Calculated properties

Q: What does LAK on r2SCAN geometries give for an O atom (bonded to 2 In and 1 Ga; 3.21 Å from the defect) at interstitial H (charge +1; as a hydroxyl; nearest metals In at 2.6 Å, In at 2.6 Å, Ga at 2.8 Å, In at 2.8 Å and In at 3.2 Å) in amorphous In-Ga-O with In:Ga = 3:1 (remark: such values missed their lab check; a learned potential made the glass; includes a lasting rearrangement of the glass)?
A: The quadrupole coupling C_Q of ¹⁷O is 4.96 MHz.

Q: What does DFT-PBEsol give for polar orthorhombic (Pca21) Hf0.5Zr0.5O2 with Ge on 9.38% of the cation sites (zero stress, single Zr15Hf14Ge3O64 SQS, homogeneous polarization switching via Pbcm, O ions crossing the cation planes) (remark: not checked against measurements)?
A: The switching barrier is 170.1 meV per formula unit, the energy of the reversed state relative to the start, with the dopants left in place is -1.1 meV per formula unit and the spontaneous polarization (half the charge switched along c) is 81.0 μC/cm².

Q: What does r2SCAN+rVV10 give for CF2 adsorbed on bare Cu(111) (coverage 1.14 per nm², intact) (remark: this method missed its lab check)?
A: The adsorption energy (negative if bound) is -1.67 eV.

Task: estimate the DFT (r2SCAN) result for H diffusing interstitially in NbAl3 [I4/mmm] (at the highest-energy saddle point for 3D diffusion, H coordinated by 2 Al).
Answer: shortest H-Al distance 1.67 Å, distance of H from the nearest ideal Al site 1.44 Å and length of H's hop 1.84 Å

Q: What does r2SCAN on r2SCAN+rVV10 geometries give for a C atom (in C12H30HfN3; bonded to 3 H and C; one of 6 alike) of the adsorbed product of the step Si-H* + Hf(NEt2)4 → Si-Hf(NEt2)3* + HNEt2 on H/Si(100)-(2×1) (1 ML, one H per dimer atom) (θ = 0.85 nm⁻²) (remark: the product may have lower forms)?
A: The Bader charge of C (ground state) is -0.04 e, the Bader charge of C (with the core hole, counting its charge) is -1.11 e, the adsorbate's gain of Bader electrons with the core hole (which overstates the charge transfer) is 0.14 and the range of the initial-state C 1s shifts over the like atoms (highest less lowest) is 0.19 eV.

Q: What does a collision-limit estimate on ωB97M(2)//PBE0-D3(BJ) give for the gas-phase reaction NHI2 → NI2 + H (remark: not checked against measurements)?
A: The log10 of an upper bound on the high-pressure rate constant in s⁻¹ (200 °C) is -23.3, the log10 of an upper bound on the high-pressure rate constant in s⁻¹ (300 °C) is -16.4 and the log10 of an upper bound on the high-pressure rate constant in s⁻¹ (400 °C) is -11.4.

Task: estimate the r2SCAN+rVV10 result for 2H-WS2 (P63/mmc) substitutionally doped with phosphorus to 5.7×10²⁰ cm⁻³ (1.56% of the sulfur sites) (bulk layered crystal, periodic array of neutral dopants, at the undoped r2SCAN+rVV10 lattice, site symmetry 3m) (remark: not checked against measurements).
Answer: mean nearest-neighbor distance of P 2.431 Å, displacement of P from the lattice site 0.05 Å and mean nearest-neighbor distance of the replaced atom in the undoped host 2.409 Å

Q: What does PBEsol (partly with r2SCAN force constants) + T-matrix and Boltzmann transport give for Fe(i) in 4H-SiC (4H polytype, neutral charge state, 2 unpaired electrons, directionally averaged) (remark: the same calculation in r2SCAN missed its lab check; leaves out scattering by the defect's spin or reorientation; rough, as it's largely extrapolated to long waves; from a small supercell, whose images affect the defect strongly; rough, as its distortion may be an artifact of one k-point)?
A: The lattice thermal conductivity at 300 K (1e21 defects/cm³) is 58.6 W/(m K).